Computed values

PBEsol run on X2-Y2SiO5, biaxial ε_∥ = +0.5%, (010) plane finished: average electron effective mass = 0.54 m₀